centrosymmetric orthorhombic (Pbcn) HfO2 with Ba dopants on 3.12% of the metal sites and dopant-compensating vacancies on 1.56% of the O sites, epitaxially strained to the (001) plane of the polar phase at -3% biaxial strain, in its own lowest-energy orientation, single Hf31BaO63 SQS | HSE06 on r2SCAN+rVV10 geometries (remark: not checked against measurements) | highest filled level relative to the polar Pca21 film's (aligned at the anions): -0.36 eV | lowest empty level relative to the polar Pca21 film's (aligned at the anions): -0.44 eV